ωB97M-V//r2SCAN+rVV10 run on In2O3(111) (bixbyite, Ia-3, fluorinated surface, 3.4 F/nm²), reaction InCl* + F* + SiCl4(g) → InCl2* + SiFCl3(g) at a top In atom (originally bonded to 3 O and 3 F), A = 1.78 nm² per surface cell (remark: not checked against measurements; a state may be metastable) finished: reaction energy of the ligand's uptake = -0.88 eV
ωB97M-V//r2SCAN+rVV10 run on (010) surface of YF3, reaction Y(hfac)* + F* + Hhfac(g) → Y(hfac)2* + HF(g) at a top Y atom (originally bonded to 8 F), A = 1.66 nm² per surface cell (remark: not checked against measurements; a state may be metastable) finished: reaction energy of the ligand's uptake = -0.30 eV
HSE06-D3(BJ)//r2SCAN+rVV10 run on CoCl2(10-14) carrying one additional CoCl2 formula unit, reaction Co* + pyridine(g) → Co(py)* (py = pyridine) at the added Co atom (originally bonded to 4 Cl), A = 1.49 nm² per surface cell (remark: not checked against measurements) finished: reaction energy of the ligand's uptake = -2.09 eV
ωB97M-V//r2SCAN+rVV10 run on fluorinated β-phase Ga2O3(010) with 11.6 F per square nanometre, reaction Ga(OCH3)2* + F* + CH3OH(g) → Ga(OCH3)3* + HF(g) at a top Ga atom (originally bonded to 3 F and 2 O), A = 1.37 nm² per surface cell (remark: not checked against measurements; a state may be metastable; the surface is metastable, as it has a lower form) finished: reaction energy of the ligand's uptake = 0.05 eV